Computed values

| Formula | Space group | Functional | Remark | Energy of mixing from Ag and In in the P63/mmc structure [meV/atom] |
|---|---|---|---|---|
| hexagonal In<sub>7</sub>Ag | P-6m2 | HSE03 | doubtful: the cell and its end members may not have kept one structure | 26.96 |
| orthorhombic In<sub>3</sub>Ag<sub>5</sub> | Amm2 | vdW-DF2 | doubtful: it includes the strain energy of another functional's geometry | 60.54 |
| orthorhombic InAg | Pmma | vdW-DF-cx | doubtful: it includes the strain energy of another functional's geometry | 0.165 |